DFT results

trigonal Ga2SeS (No. 156), neutral selenium on the sulfur site (site 2 of 4), 48-atom supercell, elemental reference states by PBE+D3(BJ) -> formation energy 0.30 eV
HfZrN2 (P-6m2), neutral Zr vacancy, 36-atom cell, from the pure elements by PET-OMAD-S (machine-learned potential) -> formation energy 4.64 eV
trigonal AlGa2As3 (No. 156), neutral aluminum on the gallium site (site 2 of 2), 24-atom supercell, elemental reference states by PBEsol+D3(BJ) (remark: doubtful: it includes the strain energy of another functional's geometry) -> formation energy -0.19 eV
monoclinic CdLi2SiO4 (No. 12), neutral missing lithium atom, -2.4% biaxial epitaxial strain on (001) (ordered-phase indexing), 24-atom simulation cell, elemental phases as reference by GGA-PBEsol -> formation energy 3.97 eV
Ga3SbS4 (I4/mmm), neutral S-on-Ga antisite (site 1 of 2), 32-atom cell, from the pure elements by PET-OMat-S (machine-learned potential) -> formation energy 1.25 eV
cubic GaIn3P4 (No. 215), neutral indium on the gallium site, 32-atom supercell, elemental reference states by LDA (remark: doubtful: it includes the strain energy of another functional's geometry) -> formation energy 0.23 eV
tetragonal TiZrHfGeO8 (No. 82), neutral missing oxygen atom (next to 1 Ge), 24-atom supercell, elemental reference states by SevenNet-l3i5+D3(BJ) (machine-learned potential) -> formation energy 3.86 eV
hexagonal WMoN2 (No. 187), neutral missing molybdenum atom, 32-atom supercell, elemental reference states by GGA-PBEsol -> formation energy -0.39 eV